First-principles data

PBE+D3(BJ) run on alpha-PtO2 (space group P63mc), freestanding sheet, 4 layers (remark: doubtful) finished: electron affinity = 5.49 eV
PBE run on scandium aluminum antimonide ScAlSb2 (space group R3m), (11-20) slab, 6.7 Å film (remark: doubtful: the cell's symmetry or starting geometry may have kept it from a lower structure) finished: electron affinity = 4.37 eV
vdW-DF2 run on KCaCO3F (11-20) (space group P-6m2), 7.7 Å film finished: electron affinity = 2.12 eV
HSE06 run on SnGe2SeTe2 (space group P3m1), (11-20) surface, 8.3 Å film finished: electron affinity = 3.94 eV